First-principles data

PBEsol, on the structure from r²SCAN0 run on Y3Au3Sb4 (I-43d) finished: ε∞ (PBEsol) = 25.97
PBEsol, on the structure from HSE06 run on double perovskite Ba2YSbO6 (Fm-3m) finished: ε∞ (PBEsol) = 4.32
PBEsol, on the structure from r²SCAN run on SrRu2O6 (P-31m) finished: ε∞ (PBEsol) = 19.25
PBEsol, on the structure from r²SCAN0 run on Lu2MgS4 (Fd-3m) finished: ε∞ (PBEsol) = 5.67